First-principles data

## CdI2-type hafnium(IV) selenide, +3% [0001] uniaxial strain
r2SCAN+D3(BJ) results
average electron effective mass: 0.48 mₑ

## ZrAg₂Cs₂Se₄ (space group C2)
DFT (r2SCAN) results
average electron effective mass: 1.74 mₑ

## Ga₄TeSe₃ (space group Cm)
SevenNet-0+D3(BJ) (machine-learned potential) results
formation energy per atom: -0.5 eV atom⁻¹

## V₂Sn₂PtS₁₀ (space group P3̄m1)
DFT (PBEsol) results
spin polarization ratio near the Fermi energy: 73.50 %
max. atomic spin moment m_s: 1.126 μB

## CsGeBiCl6 (space group P312), on the lattice of CsGeBiBr6
hybrid DFT (HSE06) results
theoretical band-gap energy: 3.9 eV

## Co5Pt6 (space group Immm)
PET-OMat-S (machine-learned potential) results
lowest optical phonon frequency at Γ (imaginary shown as negative): 52.22 1/cm

## LaTlTe2 (space group R-3m)
DFT (PBEsol) results
low-frequency dielectric constant: 20

## FeWMn₆ (space group Amm2)
PET-OMat-S (machine-learned potential) results
arithmetic mean of the Voigt and Reuss shear moduli: 61.99 GPa
Young's modulus (Voigt–Reuss–Hill average): 163.5 GPa
Voigt-Reuss-Hill Poisson ratio ν_VRH: 0.319
longitudinal sound speed in the polycrystalline material: 4.835 km s⁻¹
transverse sound velocity v_t of the polycrystalline aggregate: 2.493 km s⁻¹
Debye temperature from elastic wave velocities: 364.6 K

## Mn2Cu9Sb (space group P4/mmm)
DFT (r2SCAN) results
near-Fermi-level density of states (DOS, window half-width ≈ 0.4 eV): 0.337 states/eV per atom
spin polarization ratio near the Fermi energy: -26.72 %
max. atomic spin moment m_s: 3.975 μB

## InFe₂Ti (space group P4/mmm), +−+− spin arrangement
DFT (PBEsol) results
lattice parameter along the a axis: 3.008 angstrom
lattice constant c: 5.984 angstrom
density ρ: 8.415 g/cc
mean nearest-neighbor separation: 2.559 angstrom

## La₂Mg₂Sb₂As (space group I4/mmm)
DFT (PBEsol) results
remark: without LO-TO splitting
highest Γ-point phonon frequency: 480 1/cm

## LaYbH2O4 (space group Pm)
hybrid DFT (HSE06) results
lattice parameter along the a axis: 4.330 angstrom
unit-cell edge length b: 3.722 angstrom
lattice constant c: 6.147 angstrom
density ρ: 6.681 g/cc
mean nearest-neighbor separation: 1.622 angstrom
β (conventional cell): 108.5 °

## Pt2VMo2Se10 (space group P-3m1)
PET-OMat-S (machine-learned potential) results
remark: doubtful: it includes the strain energy of another functional's geometry
formation energy per atom: -0.4 eV atom⁻¹

## MoTiNb₂ (space group P4/mmm), +0.5% [001] uniaxial strain
DFT (r2SCAN) results
volume: 17 Å3/atom

## Co₉CrSc₂ (space group P4/mmm)
DFT (PBEsol) results
remark: doubtful
volume: 12 Å3/atom

## Hf4MoN4 (space group I4/m)
DFT (PBEsol) results
remark: without LO-TO splitting
highest Γ-point phonon frequency: 613 1/cm

## Ge₈SiC₇ (space group P3m1), under 2 GPa
r2SCAN+rVV10 results
volume: 13 Å3/atom

## CeCO (space group C2/m)
DFT (PBEsol) results
volume: 14 Å3/atom

## Al₄CuCo₂ (space group C2/m)
DFT (r2SCAN) results
bulk modulus B_0: 111 GPa

## Pd₈Ir (space group I4/mmm)
DFT (r2SCAN) results
near-Fermi-level density of states (DOS, window half-width ≈ 0.2 eV): 1.912 states/eV per atom

## Ag₂Au₅Mg (space group I4/mmm), (100)-plane biaxial strain: -1.5%
DFT (PBEsol) results
volume: 17 Å3/atom

## SnZrSe₂S₂ (space group P4̄), under biaxial strain of +2.4% in the (110) plane, other dimensions fixed
GLLB-SC results
average electron effective mass: 0.63 mₑ

## NaSnAs (space group P63mc)
DFT (r2SCAN) results
average electron effective mass: 0.26 mₑ

## Al₄Ga₂InSc₃P₁₀ (space group C2)
PET-MAD-S 1.6 (machine-learned potential) results
volume: 23 Å3/atom

## Y2ZnAl (space group P4/mmm)
PET-OMat-S (machine-learned potential) results
formation energy per atom: -0.4 eV atom⁻¹

## RhAgCu5Al (space group Pmm2), +2.25% shear strain between [010] and [001]
DFT (r2SCAN) results
mean nearest-neighbor separation: 2.535 angstrom
shortest center-to-vertex distance in the Ag coordination polyhedron: 2.585 angstrom
maximum distance from Ag to its first-shell neighbors: 2.728 angstrom

## BiInS3 (space group Cmc21)
TASK results
average electron effective mass: 0.64 mₑ

## Ni₃GeSi₂ (space group Pmm2), +2.25% [001]/[100] shear strain
DFT (r2SCAN) results
near-Fermi-level density of states (DOS, window half-width ≈ 0.4 eV): 0.283 states/eV per atom
energy difference ΔE with respect to the unstrained lattice: 2.192 meV per atom
shear stress τ: 2.592 GPa

## InRhU (space group P6̄2m)
DFT (LDA) results
near-Fermi-level density of states (DOS, window half-width ≈ 0.2 eV): 2.211 states/eV per atom
spin polarization ratio near the Fermi energy: 60.33 %
max. atomic spin moment m_s: 1.598 μB

## Ta₂PbBaSe₆ (space group P4/mmm)
MACE-MPA-0 (machine-learned potential) results
remark: without LO-TO splitting
highest Γ-point phonon frequency: 240 1/cm

## Cu₂Rh₅Mn (space group I4/mmm)
DFT (PBEsol) results
volume: 13 Å3/atom

## HfZnO₃ (space group Pnma)
DFT (r2SCAN) results
threshold energy for strong absorption (10 per micrometer): 4.955 eV
reflectivity at 589 nm: 13.47 %
589 nm refractive index: 2.160
Im(ñ) at 589 nm: 0.000
193 nm refractive index: 2.741
Im(ñ) at 193 nm: 1.136